| Compound | Case | Method | Remark | log₁₀ rate constant (s⁻¹) at 200 °C | log₁₀ rate constant (s⁻¹) at 300 °C | log₁₀ rate constant (s⁻¹) at 400 °C |
|---|---|---|---|---|---|---|
| out-diffusion of boron at the stepped (321) surface of molybdenum | boron at 1.8 atoms per nm², moving from its lowest energy minimum at depths of 2.15 to 4.3 Å to its lowest at depths up to 2.15 Å | r2SCAN+rVV10 + harmonic transition-state theory on rescaled rev-vdW-DF2 geometries and vibrations | not checked against measurements | -0.9 | 1.5 | 3.3 |